the reaction Rh(acac)(cod)* + O* → Rh(cyclo[CH2CH2CHCHCH2CHCHCH])(acac)* + OH* on Rh(211) (acac: acetylacetonate, cod: 1,5-cyclooctadiene) was studied in r2SCAN+rVV10//rev-vdW-DF2 (remark: the same calculation in rev-vdW-DF2 missed its lab check; the slab's lower magnetic state isn't used; further bonds break past the saddle), where its activation barrier from the separately adsorbed reactants equals 1.41 eV.

The reaction MoOCl3* + H2 → MoHOCl2* + HCl on methyl-terminated amorphous SiO2 (model SiOCH, 2.8 Si-CH3 nm⁻² and 1.4 OH nm⁻²) with MoOCl4 chemisorbed via O-H* + MoOCl4 → O-MoOCl3* + HCl (1.45 nm² cell) was studied in optB88-vdW//r2SCAN+rVV10 (remark: not checked against measurements; one patch of a glass that a learned potential made; the reference surface relaxed to a lower form; the slab may have a lower form), where its activation barrier (from the adsorbed state) equals 1.29 eV, its transition-state energy (relative to the separated reactants) equals 1.17 eV, its reaction energy (from the separated reactants to the adsorbed products) equals 0.68 eV, its reaction energy (from the separated reactants to the separated products) equals 0.93 eV and its desorption energy of the gaseous product equals 0.25 eV.

Within RPBE on rescaled rev-vdW-DF2 geometries, P in place of one Al atom 5.8 Å below the Al-terminated RuAl(100) surface (remark: the same calculation in rev-vdW-DF2 missed its lab check on pure metals) is found to have a substitution energy (P taken from gaseous PH3 minus 3/2 H2, Al returned to solid Al) of 0.09 eV.

Within HSE06-D3(BJ)//r2SCAN+rVV10, the etch step *Ga + *NH2 + HF(g) → *Ga-F + NH3(g) (HF turning NH2 into NH3) on GaN(0001), with NH2 on three in four of the top Ga atoms and NH3 on the rest (1.05 nm² cell) (remark: not checked against measurements; a barrierless path may exist; a higher saddle may lie on the way; the polar slab has an unscreened field; the saddle covers only a later part of the step) is found to have an activation barrier (from the start of the path) of 1.15 eV and a transition-state energy (relative to the separated reactants) of 0.27 eV.

The 24 Zn atoms in amorphous InGaZnO4 generated with a cooling rate of 3 K/ps (defect-free, quenched sample 3) was studied in r2SCAN meta-GGA (remark: such values missed their lab check; a learned potential made the glass), where its mean size of the quadrupole coupling C_Q of ⁶⁷Zn (over all) equals 24.0 MHz, its mean size of the quadrupole coupling C_Q of ⁶⁷Zn (over the 18 bonded to 4 O) equals 25.0 MHz and its mean size of the quadrupole coupling C_Q of ⁶⁷Zn (over the 6 bonded to 5 O) equals 21.3 MHz.

A Si atom (bonded to 4 O at 1.56 to 1.72 Å; 1.5 Å into the amorphous SiO2 from the SiO2/Al2O3 interface nearest the channel's lower face) in a stack of Al2O3/SiO2 bilayer on (001) silicon was studied in HSE06 ΔSCF (remark: atoms' shifts narrowly missed their lab check; one small model of the interface; the frozen core made Si's shifts 12% too large in test molecules; includes this model's interface dipole), where its core-level Si 2p binding-energy shift (relative to the mean line inside the Si) equals 3.74 eV.

gaseous MoMeCl3 (name: trichloro(methyl)molybdenum) was studied in ωB97M-V//ωB97X-D3(BJ), where its Mo 4d share of the orbital emptied by vertical ionization equals 68 %, its Cl 3p share of the orbital emptied by vertical ionization equals 26 % and its root-mean-square radius of the orbital emptied by vertical ionization equals 1.6 Å.

SiCl3F adsorbed on Mo/Si-terminated tetragonal MoSi2(110) was studied in rev-vdW-DF2 (remark: this method missed its lab check), where its adsorption energy (negative if bound) equals -1.79 eV and its formation energy (against HF(g), SiH4(g), HCl(g) and H2(g)) equals -5.43 eV.

Within DFT (PBEsol), Mo randomly substituted for Hf in HfN [Fm-3m] (2.9 per 100 lattice sites, or 6% of the Hf sites) is found to have a density of states at the Fermi level of 0.29 states/(eV atom).

Within DD-PBE0 on HSE06 geometries, C substituting for O in β-Ga2O3 [C2/m] (charge +3, spin 1/2, on the O site with 3 Ga at a mean 1.91 Å, about C1 symmetry, nucleus: C with 2 O at 1.37 to 1.40 Å and 1 Ga at 2.01 Å, part of the defect and with the most spin) (remark: this charge is never the stable one) is found to have an isotropic ¹³C hyperfine coupling a of 127 MHz, an axial ¹³C hyperfine coupling b (A∥ = a + 2b) of 69.6 MHz and a net spin on the atom (in its Voronoi cell) of 0.652 electrons.

An O atom (bonded to 4 Ga; 2.86 Å from the defect) at interstitial H (charge -1; as a hydroxyl; nearest metals Ga at 2.3 Å, Zn at 2.8 Å, Ga at 3.0 Å, Ga at 3.1 Å and Ga at 3.1 Å) in gallium zinc oxide (amorphous, 5 Ga per 1 Zn) was studied in HSE06 on r2SCAN geometries (remark: such values missed their lab check; a learned potential made the glass; metals trap two of the electrons, and in HSE06 such forms are almost never as stable as charge +1), where its quadrupole coupling C_Q of ¹⁷O equals -1.46 MHz.

the dissociation of adsorbed SiCl into adsorbed Cl and adsorbed Si on the Si-terminated Mo3Si(110) surface was studied in rev-vdW-DF2 (remark: this method missed its lab check), where its activation barrier from the adsorbed reactant equals 0.24 eV.

Within PW6B95-D3(BJ)//ωB97X-D3(BJ), the reactant complex of the gas-phase reaction HfI4 + HOSiH2OSiH2OH → Hf(OSiH2OSiH2OH)I3 + HI (singlet; path: proton relay through the neighboring OH; second reactant: a molecular model of a pair of neighbouring silanols; surface modeled: silica) (remark: not checked against measurements) is found to have an enthalpy at 298 K relative to the separated reactants of -119.7 kJ/mol.

Within r2SCAN meta-GGA, a Ga atom (bonded to 4 O; 3.31 Å from the defect) at an O vacancy holding one H (charge +1; as H on metal; the missing O was bonded to 3 Ga; nearest metals Ga at 1.8 Å, Ga at 2.0 Å, Ga at 2.3 Å, Ga at 3.3 Å and Zn at 3.4 Å) in gallium zinc oxide (amorphous, 2 Ga per 1 Zn) (remark: not checked against measurements; a learned potential made the glass; without the cell's charged background, about 0.2 eV higher per unit of positive charge; with the core hole its sign may differ) is found to have an initial-state Ga 1s binding-energy shift (relative to its element's mean in the defect-free film) of 0.31 eV and an initial-state Ga 1s binding-energy shift (relative to the same atom without the defect) of 0.15 eV.

Within PBEsol ΔSCF on HSE06 geometries, the mean line of the regular Si atoms inside the amorphous HfSiO4 in a stack of (001)Si/HfSiO4 structure (remark: one small model of the interface; the frozen core made Si's shifts 12% too large in test molecules; includes this model's interface dipole) is found to have a core-level Si 2p binding-energy shift (relative to the mean line inside the Si) of 3.10 eV.

Within PBE0-D3(BJ), gaseous Zr(OMe)3(SH) is found to have a dipole moment of 3.48 D, a HOMO energy of -6.81 eV, a calculated HOMO-LUMO gap of 6.36 eV, a zero-point energy of 348.7 kJ/mol, a standard entropy at 298 K of 518 J/(mol K) and a harmonic wavenumber of the strongest infrared band of 1208 cm-1.

Within r2SCAN+rVV10, a P4mm BaTiO3(001) slab between two RuO2-terminated SrRuO3(001) electrodes held at the same potential (17 cation planes thick, ending in BaO, cubic perovskite SrRuO3 strained to fit the film, abrupt single-domain model, with Ca in place of all the outermost cations at its top interface, polarized toward the top interface, planes counted from the interface that the polarization points away from) (remark: not checked against measurements) is found to have an out-of-plane polar cation-anion offset in cation plane 7 of 0.07 Å, an out-of-plane polar cation-anion offset in cation plane 8 of 0.09 Å, an out-of-plane polar cation-anion offset in cation plane 9 of 0.07 Å, an out-of-plane polar cation-anion offset in cation plane 10 of 0.09 Å, an out-of-plane polar cation-anion offset in cation plane 11 of 0.07 Å and an out-of-plane polar cation-anion offset in cation plane 12 of 0.09 Å.

Within ωB97M-V//r2SCAN+rVV10, the reaction O-H* + Hf(MeCp)2Me(OMe) → O-Hf(MeCp)2Me* + MeOH (Hf(MeCp)2Me(OMe) = methoxo(methyl)bis(methylcyclopentadienyl)hafnium) at a full inhibitor layer of trimethoxy(propyl)silane (bound by Si(nPr)(OMe)3 + H* → SiC5H13O2* + CH4O; 2.5 per nm²) on amorphous HfO2 film surface with an areal OH density of 6.7/nm² (1.19 nm² cell) (remark: not checked against measurements; a structure isn't fully relaxed; from a constrained structure, not a true saddle; one patch of a glass that a learned potential made) is found to have a transition-state energy (relative to the separated reactants) of 3.84 eV, an activation barrier (from the adsorbed state) of 4.82 eV and a shift of the transition-state energy by the inhibitor (inhibited less uninhibited surface, each at its best site) of 4.58 eV.

the elementary step WO2Cl* + * → WOCl* + O* on W(110) was studied in harmonic transition-state theory on RPBE//rev-vdW-DF2, where its log10 of the forward rate constant in s⁻¹ (200 °C) equals 11.9, its log10 of the forward rate constant in s⁻¹ (300 °C) equals 12.1, its log10 of the forward rate constant in s⁻¹ (400 °C) equals 12.2 and its log10 of the backward rate constant in s⁻¹ (300 °C, per site at unit coverages) equals 5.7.

Within r2SCAN+rVV10, the etch step H2O2(g) → H2O (near the surface, with no covalent bond to it) + O (on its neighbour Si and the site's own Si), with the surface's Si-Si (the named bond) parted (the first reaction of H2O2 near the Si-Si back bond of (*Si)2(*SiH)SiF) on (2×1)-reconstructed Si(100) carrying one H on every dimer atom (1.18 nm² cell) is found to have a O-O distance at the transition state (a bond that the reaction breaks) of 1.66 Å and a lower bound on the transition state's imaginary frequency of 382 cm-1.

the C2H4/Ir(111) adsorption system was studied in r2SCAN+rVV10//rev-vdW-DF2 (remark: the same calculation in rev-vdW-DF2 missed its lab check on binding energies), where its harmonic free energy of adsorption at 10 Pa (200 °C) equals -0.35 eV, its harmonic free energy of adsorption at 10 Pa (300 °C) equals -0.10 eV and its harmonic free energy of adsorption at 10 Pa (400 °C) equals 0.15 eV.

Within r2SCAN+rVV10//rev-vdW-DF2, c-CCCHCHCH/Mo(110) (remark: the same calculation in rev-vdW-DF2 missed its lab check) is found to have a formation energy (against CH4(g) and H2(g)) of 4.63 eV.

The reaction O-H* + MoOF4 → O-MoOF3* + HF at a full inhibitor layer of aniline (bound by aniline + OH* → C6H6N* + H2O; 4.5 per nm²) on amorphous Al2O3 with 7.2 OH per nm² (1.11 nm² cell) was studied in r2SCAN+rVV10 (remark: not checked against measurements; includes a rearrangement of the surface; one patch of a glass that a learned potential made; other bonds change too; the slab has a lower form), where its reaction energy (from the separated reactants to the separated products) equals -0.23 eV.

Within r2SCAN on r2SCAN+rVV10 geometries, the reaction La-O + NH3 → La-NH2 + H-O of one molecule with one La-O bond in LaAlO3 in the amorphous state (at one 2.28 Å bond picked for a low transition state, with the attacked La bonded to 6 O, and the leaving O to 3 La at angles of 103° and 114° to the bond) (remark: not checked against measurements; a learned potential made the glass; other bonds change too; the search is unsure in glasses with a metal) is found to have an energy of the molecule beside the bond before it reacts (relative to the free gas and the empty glass) of -0.61 eV.